DFT results

DFT-PBEsol predicts that ScAlN2 (C2/m, No. 12) has a softest optical mode frequency at q = 0 (negative if unstable) of 193.9 1/cm.

PET-OMat-S+D3(BJ) (machine-learned potential) gives Y2H2SeS3 (Pm, No. 6) (uniaxially strained by +1.5% along [010]) a softest optical mode frequency at q = 0 (negative if unstable) of 56.01 1/cm.

DFT (r2SCAN) predicts that Cr2Ti3 (R-3m, No. 166) has a softest optical mode frequency at q = 0 (negative if unstable) of 158.8 1/cm.

DFT-PBEsol gives AlGa4P5 (R3m, No. 160) a softest optical mode frequency at q = 0 (negative if unstable) of 56.09 1/cm, a relative permittivity εr (electronic contribution, averaged over directions) of 10.14, an average lattice thermal conductivity at 300 K of 53.60 W/(m K), a lattice thermal conductivity perpendicular to the c axis at 300 K of 60.76 W/(m K), a mean κ_lat of the monoisotopic crystal at T = 300 K of 56.12 W/(m K) and a polarization-averaged long-wavelength refractive index of 3.185.

hybrid DFT (HSE06) gives Cr5Ti (C2/m, No. 12) (ε_biax = -0.8% in the (010) plane) a softest optical mode frequency at q = 0 (negative if unstable) of 201.0 1/cm.

DFT (r2SCAN) gives Au2KRbSeS (Amm2, No. 38) a softest optical mode frequency at q = 0 (negative if unstable) of 28.01 1/cm, a relative permittivity εr (electronic contribution, averaged over directions) of 4.349 and a polarization-averaged long-wavelength refractive index of 2.085.

PET-MAD-S 1.6 (machine-learned potential) predicts that HfGeP (P4/nmm, No. 129) has a softest optical mode frequency at q = 0 (negative if unstable) of 76.21 1/cm.

DFT-PBEsol predicts that GaYF6 (Fm-3m, No. 225) (ε_biax = -2% in the (001) plane) has a softest optical mode frequency at q = 0 (negative if unstable) of -90.43 1/cm, a relative permittivity εr (electronic contribution, averaged over directions) of 2.078, a polarization-averaged long-wavelength refractive index of 1.442 and a birefringence Δn (ne − no) of 0.004.

DFT (r2SCAN) predicts that Al6RhNi3Nb2 (I4mm, No. 107) has a softest optical mode frequency at q = 0 (negative if unstable) of 127.9 1/cm.

DFT-PBEsol predicts that SnLa2CaO6 (R3, No. 146) (lattice parameters set to PbLa2SnO6 values) has a softest optical mode frequency at q = 0 (negative if unstable) of 105.0 1/cm, a relative permittivity εr (electronic contribution, averaged over directions) of 4.386, a polarization-averaged long-wavelength refractive index of 2.094 and a birefringence Δn (ne − no) of -0.046.

PET-OMat-S (machine-learned potential) gives AlCuV2 (P4/mmm, No. 123) a softest optical mode frequency at q = 0 (negative if unstable) of 176.7 1/cm.

DFT (r2SCAN) predicts that HgGeSb2 (R-3m, No. 166) (lattice parameters set to InGeSb2 values) has a softest optical mode frequency at q = 0 (negative if unstable) of 67.95 1/cm.